First-principles data

| compound | space group | case | theory | result |
|---|---|---|---|---|
| Nb5B2P | I4/mcm | Se on the P site, 25% Se doping | DFT-r2SCAN | density of states within about 0.4 eV of the Fermi energy 0.286 states/eV per atom |
| Ti6Al2N | Fm-3m | neutral Ti vacancy, 36-atom cell | TASK | density of states within about 0.4 eV of the Fermi energy 0.844 states/eV per atom |
| MoZr2HfC4 | R3m | - | DFT-HSE06 | density of states within about 0.4 eV of the Fermi energy 0.173 states/eV per atom |
| Al5Pt2Ni2Si3 | Fmm2 | - | DFT-PBEsol | density of states within about 0.4 eV of the Fermi energy 0.325 states/eV per atom; E_mix (ref. NiPtAl4 and NiPtSi4, both P4/mmm) -79.48 meV per atom |
| Zn6PdCo | P4/mmm | neutral missing Co atom, supercell of 32 atoms | DFT-r2SCAN | density of states within about 0.4 eV of the Fermi energy 0.411 states/eV per atom |
| SrAu2ZnGa | I-4m2 | In substituting for Ga, 1 in 5 | r2SCAN+SOC | density of states within about 0.4 eV of the Fermi energy 0.429 states/eV per atom |
| TaZr5Si4 | P4/m | neutral missing Si atom, supercell of 30 atoms | DFT-r2SCAN | density of states within about 0.4 eV of the Fermi energy 0.666 states/eV per atom |
| HfTaPd6 | P63/mmc | - | TM | density of states within about 0.4 eV of the Fermi energy 0.351 states/eV per atom |
| YCo2In | Pmma | Cd substituting for In, 1 in 8 | DFT-HSE06 | density of states within about 0.4 eV of the Fermi energy 0.324 states/eV per atom; DOS spin polarization near EF 22.73 %; total magnetic moment per cell 29.81 μ_B; highest spin magnetic moment among all atomic sites 2.156 μ_B |
| Al4Zn3MgBa2 | P-4m2 | neutral missing Zn atom (4-fold site), supercell of 30 atoms | DFT-HSE06 | density of states within about 0.4 eV of the Fermi energy 0.430 states/eV per atom |
| Cr3CN | Cmcm | - | DFT-r2SCAN | density of states within about 0.4 eV of the Fermi energy 0.845 states/eV per atom |
| Pd2Ta | Immm | Hf on the Ta site, 1/9 substitution | DFT-PBEsol | density of states within about 0.4 eV of the Fermi energy 0.587 states/eV per atom |
| Ni2Sc3Mg | P4/mmm | Ca on the Mg site, 11.1% Ca doping | r2SCAN+rVV10 | density of states within about 0.4 eV of the Fermi energy 0.696 states/eV per atom |
| ZnNiCu2Te4 | I-42m | P on the Te site, 1/16 substitution | DFT (LDA) | density of states within about 0.4 eV of the Fermi energy 0.706 states/eV per atom |
| Sr3Ga2As4 | C2/m | Zn substituting for Ga, 1 in 6 | SG4 | density of states within about 0.4 eV of the Fermi energy 0.198 states/eV per atom |
| NiPd3Si4 | Pm | neutral missing Pd atom (site 2 of 3), supercell of 32 atoms | DFT-r2SCAN | density of states within about 0.4 eV of the Fermi energy 0.279 states/eV per atom |
| Mo10NbTi3Ta2 | Amm2 | - | DFT-r2SCAN | density of states within about 0.4 eV of the Fermi energy 0.839 states/eV per atom; E_mix (ref. TaNb2Mo5 and TaTi2Mo5, both I4/mmm) -5.438 meV per atom |
| SnLa8Sb3Te4 | R-3m | - | r2SCAN+SOC | density of states within about 0.4 eV of the Fermi energy 0.411 states/eV per atom |
| A15 PtTi3 | - | Ir on the Ti site, 1/24 substitution | DFT-PBEsol | density of states within about 0.4 eV of the Fermi energy 1.069 states/eV per atom |
| Al11Ti5 | P4mm | - | OFR2 | density of states within about 0.4 eV of the Fermi energy 0.453 states/eV per atom |
| MgTa2Pd9 | P4/mmm | neutral Ta vacancy, 24-atom cell | DFT-r2SCAN | density of states within about 0.4 eV of the Fermi energy 0.617 states/eV per atom |
| CaAg2Ga | Pnma | - | DFT-r2SCAN | density of states within about 0.4 eV of the Fermi energy 0.333 states/eV per atom |
| In3Pd4Mg | I4/mmm | Al on the Mg site, 1/4 substitution | N12 | density of states within about 0.4 eV of the Fermi energy 0.338 states/eV per atom |
| IrCs2FCl5 | I4mm | neutral missing Cl atom (site 1 of 2), supercell of 36 atoms | DFT-r2SCAN | density of states within about 0.4 eV of the Fermi energy 0.474 states/eV per atom; DOS spin polarization near EF -47.56 %; total magnetic moment per cell 2.999 μ_B; highest spin magnetic moment among all atomic sites 0.511 μ_B |